Computed values

- gas-phase ion-pair formation e⁻ + MoO2EtCl → Mo(O)EtCl⁺ + O⁻ + e⁻: ωB97M-V//ωB97X-D3(BJ) (remark: not checked against measurements; unsure, as CCSD(T) disagrees) thermochemical threshold energy at 0 K 12.31 eV